Simulation summary

Task: estimate the r2SCAN result for Sn at the Σ7 (321)[-111] symmetric tilt grain boundary in fcc Ir (substituting on the most open Ir site, one solute atom per 0.83 nm²) (remark: this method missed its lab check).
Answer: segregation energy from a substitutional site in bulk Ir (negative if bound) -0.79 eV

Task: estimate the RPBE result for W segregated to the coincidence interface between Ir(111) and TiN(001) (1.02 nm² of interface per solute atom, surface cell ratio 16:11, relative rotation 4.3°, residual TiN strain 3.6% / 0.3%) (remark: not checked against measurements; an idealized interface, with no sites tried inside the TiN).
Answer: segregation energy from a substitutional site in bulk Ir (negative if bound) (most stable site) -0.14 eV